compound	symmetry	functional	result
SrCsAs	P4/nmm, No. 129	DFT (PBEsol)	computed electronic band gap 1.01 eV
Al3Ru3W2	P-6m2, No. 187	DFT (PBEsol)	electron-phonon resistivity at 300 K 56.4 micro-ohm cm
MgPdSrBa	R3m, No. 160	r²SCAN+SOC	volume per atom 38.5 Å3/atom
ZnCuYLa	P4mm, No. 99	hybrid DFT (HSE06)	computed electronic band gap 0.00 eV